- RbTiF5 [Pmmn, No. 59]: DFT (r2SCAN) magnetic moment 0.00 μB per atom
- BaCuSbF [P4/nmm, No. 129]: r2SCAN+rVV10 magnetic moment 0.00 μB per atom
- BaBiS2F [P21/m, No. 11]: r2SCAN+rVV10 magnetic moment 0.00 μB per atom
- ScP3O9 [R32]: DFT (r2SCAN) magnetic moment 0.00 μB per atom
- Ba3Ti2GeO9 [C2]: DFT (r2SCAN) magnetic moment 0.00 μB per atom
- MoTcTe2 [Pm, No. 6]: r2SCAN+rVV10 magnetic moment 0.00 μB per atom
- NH4CdCl3 [Pnma, No. 62]: r2SCAN+rVV10 magnetic moment 0.00 μB per atom
- KPb4S5 [I4/m, No. 87]: DFT-PBEsol magnetic moment 0.00 μB per atom